When BaSrCdTeO6 in Cm is calculated with mBEEF, the theoretical Eg^dir is 2.126 eV.
We ran rVV10 on orthorhombic Ta2NbSnS8 in Pmm2 and found that its E_form is -0.86 eV/atom.
We ran rVV10 on GeSb4Se7 in P-3m1 and found that its bulk modulus K is 42 GPa.
When tetragonal SrMg2Bi2 in I4/mmm ((001)-plane biaxial strain: +1%) is calculated with PBEsol+D3, the theoretical band gap is 0.00 eV.
We ran optB88-vdW on cubic CuIrGa2 in Fm-3m and found that its N(E) within ~0.2 eV of EF is 0.398 states/eV per atom and its mean carrier speed at the Fermi energy is 8.001 10⁵ m/s.
When antiperovskite Gd3AlC (ε_biax = -3.6% in the (001) plane, all other strains zero) is calculated with DFT (r2SCAN), the N(E) within ~0.2 eV of EF is 0.437 states/eV per atom, the spin polarisation of the electronic states near the Fermi level is -16.55 %, the maximum site-projected spin moment is 7.023 Bohr magnetons, the energy relative to the unstrained structure is 39.71 meV per atom and the average of the two in-plane principal stresses (tension taken as positive) is -7.973 GPa.
When rhombohedral BaPdCuGa in R3m ((0001)-plane biaxial strain: -3%) is calculated with TM (remark: doubtful), the energy relative to the unstrained structure is 22.03 meV per atom.
When tetragonal V3Nb5 in P4/mmm is calculated with DFT (PBEsol), the bulk modulus K is 184 GPa.
We ran HSE06+D3(BJ) on Hf4TiS6Se4 in P3m1 (-0.5% uniaxial strain along [1-100]) and found that its theoretical Eg^dir is 0.937 eV, its energy relative to the unstrained structure is 0.237 meV per atom and its uniaxial stress σ (positive in tension) is -0.701 GPa.
We ran DFT (r2SCAN) on trigonal GaSnSb in P-3m1 (+3% uniaxial deformation along [1-100], cell otherwise fixed) and found that its lowest optical phonon frequency at Γ (imaginary shown as negative) is 32.78 1/cm.
When 2H-tungsten(IV) sulfide in P63/mmc (ε_[1-100] = -1.5%, uniaxial) is calculated with r2SCAN+D3(BJ), the length of lattice vector a is 3.136 Å, the c-axis length is 12.42 Å, the ρ is 7.713 g/cm3, the avg. NN distance rNN is 2.393 Å, the d_min(W–first shell) is 2.393 Å and the distance from W to its farthest first-shell neighbor is 2.405 Å. In the lab, unstrained WS2 (hexagonal, P63/mmc) shows a density of 7.6 g/cm³ (298 K). In the lab, unstrained WS2 (tungstenite, P63/mmc) shows a = 3.154, c = 12.362 Å.
When Ag2S3 in Fdd2 is calculated with hybrid DFT (HSE06) (remark: doubtful: it relaxed to a cell whose proportions differ from the given one's by over 8%), the theoretical band gap is 2.20 eV.
When monoclinic Li2Ga2Se3Te in C2 ((010)-plane biaxial strain: -1%) is calculated with DFT (r2SCAN), the volume is 24.7 A^3/atom.
When 2H-gallium monosulfide (ε_[0001] = -2.25%, uniaxial) is calculated with r2SCAN+D3(BJ), the energy relative to the unstrained structure is 1.318 meV per atom and the uniaxial stress σ (positive in tension) is -0.761 GPa.
We ran DFT (r2SCAN) on tetragonal magnesium selenate in I-4 and found that its theoretical band gap is 5.02 eV.
When K2Na2GeO4 in C2/m is calculated with DFT (r2SCAN), the volume is 14.5 A^3/atom.